Calculated properties

| Compound | Theory | Remark | D(0 K) [eV] |
|---|---|---|---|
| gas-phase dissociation Ga(C5Me5)Me⁺ → Ga(C5Me5)⁺ + CH3 | ωB97M-V//ωB97X-D3(BJ) | not checked against measurements; a structure keeps a stray imaginary mode | 2.68 |